First-principles data

Crystal & Symmetry & Method & Remark & Magnetic moment per atom [μB/atom] \\
\hline
Pr2Ni3P4 & P-4m2 & DFT-r2SCAN & 4f moments left out & 0.00 \\
Bi₂ScLi₃ & P-3m1 & DFT-r2SCAN & - & 0.00 \\
InPd₃Ca₃ & Cmcm & DFT-r2SCAN & - & 0.00 \\
Ni3Zn4 & P63/m & DFT-r2SCAN & - & 0.00 \\
W₃₁Hf & Fm-3m & DFT-r2SCAN & - & 0.00 \\
AgZn₂O₄B & P2₁/c & DFT-r2SCAN & - & 0.00 \\
Ti₂Pr₂O₇ & Fd-3m & DFT-HSE06 & 4f moments left out & 0.00 \\
PbIrTb & P-62m & DFT-r2SCAN & 4f moments left out & 0.00 \\
TiCu₂Te₃ & C2/m & DFT-r2SCAN & - & 0.00 \\
Ni5SbTe2 & I4/mmm & r²SCAN+rVV10 & - & 0.00 \\
β-CaB₄O₇ & - & DFT-r2SCAN & - & 0.00 \\
IrBa & R-3m & r²SCAN+rVV10 & - & 0.43 \\
Y3N2 & C2/m & r²SCAN+rVV10 & - & 0.00 \\
Mn₃Ge₅ & P-4n2 & DFT-r2SCAN & - & 0.01 \\
orthorhombic perovskite ZrCaO₃ & - & r²SCAN+U & - & 0.00 \\
Bi₆Y₁₇SbO₃₆ & P1 & r²SCANh & - & 0.00 \\
HgPd₅Se & P4/mmm & DFT-r2SCAN & - & 0.00 \\
LaP₃O₉ & C222₁ & DFT-r2SCAN & - & 0.00 \\
Ni₅P & C2/m & DFT-r2SCAN & - & 0.07 \\
Ta₄CN & C2/m & DFT-PBEsol & - & 0.00 \\
Sn₃Cu₈AsS₁₂ & P1 & B3LYP & - & 0.00 \\
CdLi₂SiTe₄ & I-4 & r²SCAN+rVV10 & - & 0.00 \\
In₃Au₂Sc₃ & P-62m & DFT-r2SCAN & - & 0.00 \\
Mg₃Al₄Mo(HPO₄)₄(PO₄)₄·8H₂O & P1 & DFT-r2SCAN & - & 0.05 \\